Simulation summary

With DD-RSH-CAM, we obtain for a ruthenium substitutional on hafnium in baddeleyite-type hafnium dioxide (remark: not converged with the cell's size; less sure for a partly filled d or f shell; the carriers may be the host's own; a charge may not be stable) a trap level E_t − E_v (3+/+) of 0.69 eV and a trap depth E_c − E_t (3+/+) of 6.09 eV. With r²SCAN+rVV10+SOC, we obtain for Sb_Sn in a puckered SnS single layer without substrate (remark: an unsure charge correction; such values missed their lab check) a trap level E_t − E_v (−/2−) of 2.29 eV, a trap depth E_c − E_t (−/2−) of -0.50 eV and a (-1/-2) charge transition level relative to the vacuum level of -2.67 eV. Calculations on a platinum substitutional on silicon in alpha-quartz silicon(IV) oxide (ground-state structure at each charge state q) with HSE06 (remark: the spin is unsure; not checked against measurements) yield a trap level E_t − E_v (+/0) of 1.24 eV, a pressure coefficient of ε(+1/0) − E_V of 171 meV/GPa and a ∂(E_CBM − ε(+1/0))/∂P of -66 meV/GPa. With DD-RSH-CAM, we obtain for a tungsten substitutional on aluminum in ordered Ga0.125Al0.875N in Cm (ordered alloy, Wyckoff position 4b, coordinated by 4 N at an average distance of 1.89 Å) (remark: spin-orbit coupling matters here, and is left out; less sure for a partly filled d or f shell) a trap level E_t − E_v (0/2−) of 5.46 eV and a trap depth E_c − E_t (0/2−) of 0.53 eV. Calculations on hafnium in an interstitial position in diamond cubic elemental silicon (total magnetic moment 3 μB for q = +1 and 2 μB for q = 0) with HISS (remark: the spin is unsure; this method missed its lab check) yield a trap level E_t − E_v (+/0) of 1.16 eV and a donor ionization energy (+/0) of 0.26 eV. In experiments on Si (Fd-3m), the defect level below the conduction band is 0.4 eV (single crystal, for Hf, donor, interstitial, DLTS). With DD-RSH-CAM, we obtain for a tantalum substitutional on tin in tetragonal tin(II) oxide (remark: an unsure finite-size correction; spin-orbit coupling matters here, and is left out; less sure for a partly filled d or f shell; a charge may not be stable; the host's gap may be too wide; this method missed its lab check) a trap level E_t − E_v (2+/+) of 0.18 eV and a trap depth E_c − E_t (2+/+) of 0.32 eV. Calculations on a calcium substitutional on silicon in zinc-blende Ge0.5Si0.5 with DD-RSH-CAM (remark: a charge may not be stable) yield a trap level E_t − E_v (−/2−) of 0.59 eV and a trap depth E_c − E_t (−/2−) of 0.42 eV. With r²SCAN+rVV10+SOC, we obtain for Hf-for-S substitution in a freestanding 1T-phase HfS2 monolayer (remark: such values missed their lab check) an acceptor ionization energy (0/−) of 1.64 eV, a trap depth E_c − E_t (0/−) of -0.08 eV, a (0/-1) charge transition level relative to the vacuum level of -5.00 eV, a trap level E_t − E_v (−/2−) of 2.09 eV, a trap depth E_c − E_t (−/2−) of -0.53 eV and a (-1/-2) charge transition level relative to the vacuum level of -4.55 eV.